{"compound": "Mo9Ni7P6", "space_group": "P-1", "method": "r2SCAN meta-GGA", "density [g/cm3]": 8.78, "signed distance to the hull of all other phases (positive above) [meV atom⁻¹]": 19, "cohesive energy [eV atom⁻¹]": 5.17, "electronic DOS g(E_F) [per eV per atom]": 0.65}
{"compound": "Fd-3m YPt2 (111)/Cmc21 Si2N2O (110)", "method": "r2SCAN+rVV10", "closest atomic contact across the interface [angstrom]": 2.25, "interfacial dipole [eV]": -1.00}
{"compound": "P-6m2 TaN(10-10) on F-43m ScNiBi(100)", "method": "r2SCAN+rVV10", "closest atomic contact across the interface [angstrom]": 1.99, "interfacial dipole [eV]": 1.56}
{"compound": "Fm-3m NbN(100) on P212121 KAs(001)", "method": "r2SCAN+rVV10", "remark": "this method failed a lab check: work of separation", "work of separation (WoS) [J/m2]": 0.492}
{"compound": "P63/mmc MoS2 (0001)/Pna21 MgGeN2 (010) heterointerface", "method": "r2SCAN+rVV10 with HSE06 band edges", "valence band offset ΔE_v (positive if lower in MgGeN2) [eV]": 0.955, "conduction band offset ΔE_c (positive if lower in MgGeN2) [eV]": -1.76}
{"compound": "Pmmn Cu3Sn (001) on Pnma Sr2Sn (001)", "method": "r2SCAN+rVV10 with HSE06 band edges", "remark": "this method failed a lab check: a barrier's change between two metals on one substrate", "electron Schottky barrier [eV]": 0.557, "hole Schottky barrier [eV]": -0.0290}
{"compound": "Fm-3m Mg2Sn (110)/I-42d CuGaS2 (101) heterointerface", "method": "r2SCAN+rVV10 with HSE06 band edges", "valence band offset ΔE_v (positive if lower in CuGaS2) [eV]": 1.17, "conduction band offset ΔE_c (positive if lower in CuGaS2) [eV]": -0.975}
{"compound": "Fm-3m RbI (100)/F-43m ZnS (110) heterointerface", "method": "r2SCAN+rVV10 with HSE06 band edges", "valence band offset ΔE_v (positive if lower in ZnS) [eV]": -0.0178, "conduction band offset ΔE_c (positive if lower in ZnS) [eV]": 1.18}
{"compound": "C2/m SrBi2O4 (100)/Fm-3m MgO (100)", "method": "r2SCAN+rVV10", "work of separation (WoS) [J/m2]": 0.341, "closest atomic contact across the interface [angstrom]": 2.75, "interfacial dipole [eV]": -0.269}
{"compound": "Fm-3m Cu(100) on I4mm BaSrTi2O6(110) [perovskite (100)]", "method": "r2SCAN+rVV10 with HSE06 band edges", "remark": "this method failed a lab check: a barrier's change between two metals on one substrate", "electron Schottky barrier [eV]": 0.137, "hole Schottky barrier [eV]": 3.17}
{"compound": "Pnma Ca2Ge (001)/R-3m KPrO2 (10-14), coincidence cell 2", "method": "r2SCAN+rVV10", "work of separation (WoS) [J/m2]": 0.691, "closest atomic contact across the interface [angstrom]": 2.31, "interfacial dipole [eV]": 2.01}
{"compound": "Fm-3m Co2MnGe (111)/R-3m Bi2Se3 (0001)", "method": "r2SCAN+rVV10", "remark": "this method failed a lab check: work of separation", "work of separation (WoS) [J/m2]": 1.75}
{"compound": "Fm-3m Al (100)/C2/m Nb2Se (001)", "method": "r2SCAN+rVV10", "work of separation (WoS) [J/m2]": 1.38, "closest atomic contact across the interface [angstrom]": 2.76, "contact potential difference Φ(Al) − Φ(Nb2Se) [eV]": 0.749}
{"compound": "Pt3Sn (111) bonded to LaOBr (001) (matlockite type)", "method": "r2SCAN+rVV10", "remark": "this method failed a lab check: a work of adhesion's change between two substrates", "interfacial cleavage energy [J/m2]": 0.370, "work of adhesion (capped at twice the metal surface energy) [J/m2]": 0.367, "wetting angle [degrees]": 142}
{"compound": "InTeI bilayer", "method": "r2SCAN+rVV10", "remark": "this method failed a lab check: normal stiffness", "normal stiffness per unit area [GPa/nm]": 27.7}
{"compound": "P42/nmc HfO2 (100)/F-43m SiC (110)", "method": "r2SCAN+rVV10", "work of separation (WoS) [J/m2]": 2.44, "closest atomic contact across the interface [angstrom]": 1.66, "interfacial dipole [eV]": -2.94}